## (101)-oriented α-cristobalite SiO2 with a single-silanol surface concentration of 4.9 × 10¹⁴ cm⁻², C atom (in C6H17HfN2Se; bonded to 3 H and N; one of 2 alike) of the adsorbed product of the step O-Hf(NEtMe)3* + H2Se → O-Hf(NEtMe)2(SeH)* + HNEtMe (earlier: Hf(NEtMe)4 binds at O-H and loses NEtMe as HNEtMe), surface coverage 0.61 nm⁻²
PBEsol ΔSCF on r²SCAN+rVV10 geometries results
remark: not checked against measurements; the product may have lower forms
core-level C 1s binding-energy shift (relative to C bonded to 3 H and N in gaseous Hf(NEtMe)4): -0.13 eV

## Ru(0001) surface with a 1/4 ML p(2×2) oxygen adlayer in hcp hollow sites, C atom (in CH3; bonded to 3 H, and to Ru of the surface; one of 2 alike) of reacted InMe3 (split into CH3In (on Ru) and 2 × CH3 (on Ru)), surface coverage 0.99 nm⁻²
PBEsol ΔSCF on r²SCAN+rVV10 geometries results
remark: not checked against measurements; other products may be lower
core-level C 1s binding-energy shift (relative to C bonded to 3 H and In in gaseous InMe3, after adding the adsorbate-free surface's work function): -1.47 eV